Calculated properties

| Compound | Case | Functional | Remark | Result |
|---|---|---|---|---|
| monoclinic hafnium oxide | Vac_O–Ti_Hf, at the O site with 4 Hf neighbors (average distance 2.20 Å), spin moment 1 μB in the -1 charge state and 2 μB in the -2 charge state | r²SCAN | this method missed its lab check | charge-state transition level (-/2-) referenced to the VBM 4.33 eV; charge-state transition level (-/2-) under the CBM 0.26 eV |
| dissociation of adsorbed acac into adsorbed CH3C(O)CHC(CH2)O and H on Rh(100) | acac: acetylacetonate | harmonic transition-state theory on r2SCAN+rVV10//rev-vdW-DF2 | the same calculation in rev-vdW-DF2 missed its lab check on barriers | log10 of the forward rate constant in s⁻¹ at 200 °C 11.2; log10 of the forward rate constant in s⁻¹ at 300 °C 11.3; log10 of the forward rate constant in s⁻¹ at 400 °C 11.4; common logarithm of the rate constant of the back reaction in s⁻¹ per site, at 300 °C and unit coverages 6.0 |